DFT results

| Crystal | Space group | Functional | Result |
|---|---|---|---|
| VNi14Pt | #123 | DFT (r2SCAN) | magnitude of the V spin magnetic moment with spin-orbit coupling 1.23 μ_B; magnitude of the Pt spin magnetic moment with spin-orbit coupling 0.27 μ_B; net spin magnetic moment including spin–orbit interaction 7.13 μB per formula unit |
| Ag2Cr3SbS8 | #166 | DFT (r2SCAN) | magnitude of the Cr spin magnetic moment with spin-orbit coupling 2.74 μ_B |
| ScHfCoSi2 | #12 | DFT (r2SCAN) | magnitude of the Co spin magnetic moment with spin-orbit coupling 0.63 μ_B; net spin magnetic moment including spin–orbit interaction 0.52 μB per formula unit |
| schafarzikite-type NiSb2O4 | - | r2SCAN+U | magnitude of the Ni spin magnetic moment with spin-orbit coupling 1.70 μ_B |
| Li3Ce2NpS6 | #12 | DFT (r2SCAN) | magnitude of the Ce spin magnetic moment with spin-orbit coupling 0.99 μ_B; magnitude of the Np spin magnetic moment with spin-orbit coupling 3.45 μ_B |
| Ca5Cu2Ir2O12 | #1 | r2SCAN+U | magnitude of the Cu spin magnetic moment with spin-orbit coupling 0.64 μ_B; magnitude of the Ir spin magnetic moment with spin-orbit coupling 0.70 μ_B; net spin magnetic moment including spin–orbit interaction 0.12 μB per formula unit |
| RbCu2HgCl6 | P-1 | r2SCAN+U+rVV10 | magnitude of the Cu spin magnetic moment with spin-orbit coupling 0.32 μ_B |
| Ta4MnCo | #97 | DFT (r2SCAN) | magnitude of the Mn spin magnetic moment with spin-orbit coupling 2.17 μ_B; magnitude of the Co spin magnetic moment with spin-orbit coupling 0.57 μ_B; net spin magnetic moment including spin–orbit interaction 2.06 μB per formula unit |
| Sr2PtN2 | #139 | DFT (r2SCAN) | magnitude of the Pt spin magnetic moment with spin-orbit coupling 0.51 μ_B; magnitude of the N spin magnetic moment with spin-orbit coupling 0.40 μ_B |
| CeAuGe | #186 | DFT (r2SCAN) | magnitude of the Ce spin magnetic moment with spin-orbit coupling 0.99 μ_B |
| TaVSn | #63 | DFT (r2SCAN) | magnitude of the V spin magnetic moment with spin-orbit coupling 1.80 μ_B |
| K4BiPu3Se8 | #166 | r2SCAN+rVV10 | magnitude of the Pu spin magnetic moment with spin-orbit coupling 4.67 μ_B; net spin magnetic moment including spin–orbit interaction 14.56 μB per formula unit |
| GdMnSbO6 | #149 | r2SCAN+U | magnitude of the Gd spin magnetic moment with spin-orbit coupling 6.85 μ_B; magnitude of the Mn spin magnetic moment with spin-orbit coupling 2.62 μ_B |
| CmIr2 | #227 | DFT (r2SCAN) | magnitude of the Cm spin magnetic moment with spin-orbit coupling 6.69 μ_B; net spin magnetic moment including spin–orbit interaction 6.76 μB per formula unit |
| Ta3CrAl2C | Fd-3m | DFT (r2SCAN) | magnitude of the Cr spin magnetic moment with spin-orbit coupling 2.33 μ_B; net spin magnetic moment including spin–orbit interaction 1.92 μB per formula unit |
| UCu4Au | #216 | DFT (r2SCAN) | magnitude of the U spin magnetic moment with spin-orbit coupling 2.00 μ_B |